Calculated properties

According to SevenNet-0 (machine-learned potential), a Ca-on-Y substitution (Ca_Y) (next to 6 Zn) in hexagonal SnZnY in P6_3/mmc, #194 (1 in every 12 substituted) has an energy of substitution of 0.42 eV.

According to r2SCAN, Fe substituting for Co (site 4 of 4) in Nb2Co8NiAl in P3m1 (1 in 24) (remark: doubtful) has an energy of substitution of -0.01 eV.

At the r2SCAN level, Li substituting for Ir in Nb3Ir in Pm-3n (1 in 8) shows an energy of substitution of 3.63 eV.

At the optB88-vdW level, Sn substituting for Ga in TiIr2Ga in P4/mmm (1 in 8) (remark: doubtful: it includes the strain energy of another functional's geometry) shows an energy of substitution of 1.72 eV.

According to rMS-RPBEl, a C-on-N substitution (C_N) (next to 2 Ga and 4 Sc) in orthorhombic GaInSc2N4 in Pmmm, #47 (1 in every 16 substituted) (remark: doubtful: it includes the strain energy of another functional's geometry) has an energy of substitution of 3.46 eV.

At the HSE06 level, a Sn-on-Ga substitution (Sn_Ga) (next to 4 N) in trigonal AlGa2N2P in P3m1, #156 (1 in every 8 substituted) (remark: doubtful: it includes the strain energy of another functional's geometry) shows an energy of substitution of 2.49 eV.

According to r2SCAN, Ni substituting for Si (next to 2 Si and 6 Zr) in ZrSi2 in C2/c (1 in 20) has an energy of substitution of 0.27 eV.

According to HSE06, Ga substituting for Si in Cu2SiSe3 in Cmc21 (1 in 6) (remark: doubtful: it includes the strain energy of another functional's geometry) has an energy of substitution of -0.08 eV.